Calculated properties

HLE16 gives KO4Rb2Tc [I-4] (remark: doubtful) a mean electronic dielectric constant ε_∞ of 2.609 and a directionally averaged long-wavelength refractive index of 1.615.

r²SCAN gives chalcopyrite BCuSe2 [I-42d] (+0.5% equibiaxial strain in (001)) a lattice strain perpendicular to the (001) planes of -0.535 %.

v2-sregTM predicts that Cu2Ir [P-62m] has a density of electronic states g(E) within roughly 0.2 eV on either side of the Fermi level of 0.622 states/eV per atom.

MACE-MPA-0 (machine-learned potential) predicts that Zr4SiC2Sb [P-6m2] has an elastic modulus C44 of 96.99 GPa, a Poisson's ratio ν_H in the Hill approximation of 0.273, a polycrystalline P-wave velocity of 6.307 km s⁻¹, a v_t (polycrystal) of 3.525 km s⁻¹ and a Θ_D (elastic) of 454.0 K.

HSE predicts that MgGeP2O8 [C2/m] has an average nearest-neighbor distance at the 6-coordinate Mg site of 2.150 Å.

r²SCAN gives CNTa4 [P-3m1] an intrinsic resistivity at 300 K of 17.5 uOhm cm.

DFT-LDA gives OSSb2Se [P1] (remark: doubtful: the cells may differ in a second way, such as a distortion that only some of them made, so their differences needn't come from the stated change) a volume per atom of 21.8 Å³/atom.

HISS gives AlAsBiTe4Tl [P2/m] a volume per atom of 30.5 Å³/atom.